Crystal, Space group, System, Theory, Result
Zr₄CoPd, P4/mmm, at the lattice parameters of Ti₄CoPd, HSE06, computed band gap 0.00 eV
Ti2Rh2Co3Ni, Fmmm, -1.2% uniaxial strain along [001], r2SCAN, lattice constant a 7.252 Å; lattice constant b 7.338 Å; lattice constant c 7.275 Å; density 9.215 g/cm³; mean distance to the nearest neighbour 2.568 Å; shortest distance from Co to its first shell of neighbours 2.568 Å
silver zinc phosphate, I4̄, ε_biax = +0.8% in the (001) plane, SevenNet-0 (machine-learned potential), "energy relative to the unstrained cell 0.323 meV/atom; mean in-plane stress, positive in tension 0.442 GPa"
Al4P2AsSb, Amm2, -, r2SCAN, mean electron effective mass 0.28 electron masses
SnHg₃S₄, P4̄3m, -, HSE12, computed smallest direct gap 1.870 eV; hole mass (harmonic mean over directions) 0.907 m_e
InBi₃Ta₄O₁₆, P1, -, PBEsol, volume 13.0 Å³ per atom
barium silicofluoride, Fm3̄m, -, r2SCAN, lowest optical phonon at the zone centre (negative if imaginary) -31.64 cm⁻¹; mean electronic relative permittivity 1.747; long-wavelength refractive index (mean over directions) 1.322; birefringence (extraordinary less ordinary index) 0.000
Mg2HgZnS4, R3m, -, r2SCAN, computed band gap 1.54 eV
Cd₂Mg₃S₃Se₂, R3m, -, LDA, mean electron effective mass 0.16 electron masses
TaRh2Al3, P4/mmm, -, optB88-vdW, volume 14.6 Å³ per atom
Sr₄Pd₄SbAs₃, Imm2, -, HSE06, energy of mixing from SrPdSb and SrPdAs in the P63/mmc structure 5.994 meV/atom
Co3Al2Ge2, Immm, -, LAK, density of states within about 0.2 eV of the Fermi level 0.398 states/eV per atom
BaCaIn₂Al₂Te₈, P422, ε_biax = -3% in the (001) plane, PBEsol, "energy relative to the unstrained cell 10.78 meV/atom; mean in-plane stress, positive in tension -1.807 GPa"
Pt₇Te, Fm3̄m, -, PET-MAD-S 1.6 (machine-learned potential), bulk modulus 205 GPa
AuSbS, Pmn2₁, -, PBEsol, lowest optical phonon at the zone centre (negative if imaginary) 10.35 cm⁻¹
Al6Si5, R-3c, -2.4% biaxial strain in the (0001) plane, WC, volume 18.5 Å³ per atom